Simulation summary

Calculations on an interstitial H atom (H_{i}) in cubic CaCd3S4 [No. 221] with a hydrogen-like model (on r2SCAN's band mass) (remark: a hydrogen-like estimate) yield a donor CTL below the CB minimum of 0.00 eV and a depth of the defect's deepest level from the nearer band edge of 0.00 eV.

With DFT (r2SCAN), we obtain for monoclinic Zn2(C2H8N2)(HPO3)2 [No. 14] an elastic shear modulus of 14 GPa and an E-modulus of 37 GPa.

With r2SCAN+rVV10, we obtain for HfCu2As2 [P-3m1] a mass density of 9.07 g cm⁻³, a decomposition energy ΔEd (compound minus competing phases) of 18 meV/atom, a cohesive energy Ec of 4.74 eV atom⁻¹ and a DOS at the Fermi level of 0.12 per eV per atom.

With DFT (r2SCAN), we obtain for BiGa2S4 [P4/nnc] a V/N of 24.9 Å³/atom.